Calculated properties

We ran PBE on the (10-11) surface plane of SrCd₂As₂ (space group P-3m1) (10.2 Å thin film) and found that its electron affinity χ is 3.2 eV. We ran PBEsol on the (100) surface of TaNO (space group C2/m) (12.4 Å film) and found that its electron affinity χ is 4.7 eV. We ran PBE0+D3(BJ) on the (11-20) surface of Cd2Zn2S3Te (space group P3m1) (10.1 Å film) and found that its electron affinity χ is 3.2 eV. When the (110) surface plane of β-SiC (slab thickness 9.2 Å, H-passivated) is calculated with HSE06@PBE, the electron affinity χ is 2.7 eV. We ran optB88-vdW on a sheet of GeSb2Se2Te2 (space group R3m) (1 layer) (remark: doubtful) and found that its electron affinity χ is 4.8 eV. When the (010) surface plane of Cd₂HgSTe₂ (space group Imm2) (6.7 Å thin film) is calculated with WC, the electron affinity χ is 4.2 eV. When the (010) surface plane of GeSi₂N₄ (space group P2₁/m) (7.4 Å thin film) is calculated with PBE, the electron affinity χ is 4.7 eV. We ran LDA on an ultrathin sheet of BiSbSe₃ (space group R3m) (2 layers thick) and found that its electron affinity χ is 5.4 eV. When an ultrathin sheet of MoSeS (space group C2/m) (2 layers thick) is calculated with HSE06@PBE, the electron affinity χ is 3.7 eV. When the (11-20) surface of GaAlN2 (space group P3m1) (6.3 Å film) is calculated with PBEsol, the electron affinity χ is 3.6 eV. When a sheet of InGaTe2 is calculated with MS2 (remark: doubtful), the electron affinity χ is 4.0 eV. We ran LDA on a sheet of MnBi2Te4 (space group R-3m) (1 layer) and found that its electron affinity χ is 4.4 eV. When an ultrathin sheet of ordered MoSe₁.₇₅S₀.₂₅ (space group R3m) (1L) is calculated with PBE+D3(BJ) (remark: doubtful), the electron affinity χ is 3.7 eV. When an ultrathin sheet of ordered InSe₀.₅S₀.₅ (space group P3m1) (1L) is calculated with PBE+D3(BJ) (remark: doubtful), the electron affinity χ is 4.6 eV. We ran HSE06 on the (010) surface plane of AgCuS (space group Cmcm) (13.5 Å thin film) and found that its electron affinity χ is 4.3 eV. When the (11-20) surface of Al2NP (space group R3m) (5.2 Å film) is calculated with PBE, the electron affinity χ is 4.4 eV.